WMoGeSi3 (010) (Amm2), thickness t = 9.1 Å by PET-MAD-S 1.6 (machine-learned potential) → surface energy σ 2.0 J/m^2
MgAg3 (100) (I4/mmm), thickness t = 6.1 Å by r2SCAN (remark: doubtful: it includes the strain energy of another functional's geometry) → surface energy σ 1.0 J/m^2
ilmenite sodium antimonate (11-20) (R-3), thickness t = 10.7 Å by PET-OMAD-S (machine-learned potential) → surface energy σ 1.1 J/m^2
wurtzite gallium arsenide (10-10), thickness t = 10.4 Å by PBEsol → surface energy σ 0.6 J/m^2 [experiment: GaAs (F-43m): surface energy = 0.87 J/m² ((110) face, fracture energy, fracture experiments)]